With non-spin-polarized r2SCAN+rVV10//rev-vdW-DF2, we obtain for the decomposition of surface-bound HN(CH3)2 to surface-bound CH3NHCH2 and hydrogen adatom on W(110) (remark: the same calculation in rev-vdW-DF2 missed its lab check; these minima needn't be the lowest) a forward barrier from the local minimum just before the transition state of 0.592 eV and a reverse barrier from the local minimum just after the transition state of 1.038 eV.
Calculations on the reaction Al(CH3)I* → AlI* + CH3* on γ-TiAl(110) with non-spin-polarized r2SCAN+rVV10//rev-vdW-DF2 in VASP (remark: the same calculation in rev-vdW-DF2 missed its lab check; these minima needn't be the lowest) yield a forward barrier from the local minimum just before the transition state of 0.401 eV and a reverse barrier from the local minimum just after the transition state of 0.042 eV.